DFT results

orthorhombic MgZnSn$_{4}$O$_{10}$ in Amm2, orthorhombic | DFT (PBEsol) | mean atomic volume 13.1 Å³/atom
tetragonal BaCaHf$_{2}$O$_{6}$ in I$\bar{4}$2m, tetragonal | DFT (PBEsol) | mean atomic volume 13.5 Å³/atom
tetragonal Sr$_{2}$TiMnO$_{6}$ in P4/mmm, tetragonal, uniaxial [100] strain of +1% | DFT (PBEsol) (remark: not the ground state) | mean atomic volume 11.5 Å³/atom
rhombohedral YFe$_{3}$ in R$\bar{3}$m, rhombohedral, ε$_{biax}$ = +1% in the (0001) plane | PET-OMat-S (machine-learned potential) | mean atomic volume 15.3 Å³/atom